Calculated properties

cubic CaMg₃Ti₄O₁₂ (Im3̄, cubic) by r²SCAN+U => bulk modulus K 208 GPa
orthorhombic La₅AuIn₂ (Pbam, orthorhombic) by DFT-r2SCAN => bulk modulus K 42 GPa
tetragonal AgZnInTe₃ (I4̄2d, tetragonal) by DFT-r2SCAN => ρ 5.78 g/cc, formation energy with respect to competing phases 11 meV/atom, E_coh 2.69 eV per atom
cubic K₂NaInF₆ (Fm3̄m, cubic) by DFT-r2SCAN => modulus of rigidity (G) 26 GPa, Young's modulus of elasticity 65 GPa